DFT results

Q: What does r2SCAN on HSE06 geometries give for Co on B's site in BN (space group F-43m) (charge +1, spin 1/2, about Cs symmetry, nucleus: N with 4 B at 1.54 to 1.57 Å, 3.96 Å from the atom with the most spin) (remark: in a test radical the isotropic part was over 25% off the all-electron value)?
A: The isotropic part of the nitrogen-14 hyperfine tensor is 5.47 MHz and the ¹⁴N anisotropic hyperfine constant b (A∥ = a + 2b) is 1.21 MHz.